PBEsol ΔSCF on HSE06 geometries run on HfO2/Si(001), Hf atom (bonded to 5 O at 1.99 to 2.29 Å and 1 Si at 3.15 Å; 3.2 Å from the defect's centre; 2.3 Å into the amorphous HfO2 from the interface) at a Si dangling bond (backed by three Si) (charge -1; 0.3 Å into the Si from the interface) in a stack (remark: atoms' shifts narrowly missed their lab check; one small model of the interface; without the defect, a final state kept from drawing electrons into an empty level; the frozen core made Hf's shifts 21% too large in test molecules) finished: core-level Hf 4f binding-energy shift (relative to the same atom without the defect) = -0.20 eV, initial-state part of the Hf 4f shift (relative to the same atom without the defect) = -0.03 eV, final-state (screening) part of the Hf 4f shift (relative to the same atom without the defect) = -0.17 eV